{"formula": "Cu2MgSiSeS3", "sg": "No. 31", "case": "chemically disordered alloy", "xc": "r²SCAN", "mean first-shell distance R for Cu–Se pairs [Å]": 2.43, "mean first-shell distance R for Cu–S pairs [Å]": 2.30, "mean first-shell distance R for Mg–Se pairs [Å]": 2.57, "mean first-shell distance R for Mg–S pairs [Å]": 2.47, "mean first-shell distance R for Si–Se pairs [Å]": 2.28, "mean first-shell distance R for Si–S pairs [Å]": 2.15}
{"formula": "Nb2Cr2C3", "sg": "C2/m", "case": "(31-1) surface, ending in Cr over Nb2C3", "xc": "r²SCAN", "Cr surface-atom displacement along the outward normal, referenced to the slab center [Å]": -0.18}